| Formula | Space group | Method | Hole mass (harmonic mean over directions) [m_e] | Shear modulus (Hill average) [GPa] | Young's modulus (Hill average) [GPa] | Poisson's ratio (Hill average) | Longitudinal speed of sound in a polycrystal [km/s] |
|---|---|---|---|---|---|---|---|
| Mg2Sn2P3As | C2 | GGA-PBEsol | 0.228 | 24.66 | 64.77 | 0.313 | 4.950 |